First-principles data

Compound; Case; Functional; Remark; Vertical position with respect to the top non-H surface atom prior to adsorption [angstrom]
fluorinated monoclinic HfO₂(001) surface with 7.6 bridging F atoms per nm²; "F atom (bonded to Mo; F-Mo 1.83 Å) of intact adsorbed MoF6, coverage 0.95 per nm²"; r2SCAN+rVV10; "one of several forms of this termination; the surface is metastable, as it has a lower form; partly dissociated, with a bond stretched by over 18%; at best metastable, as a reacted form is lower"; 2.9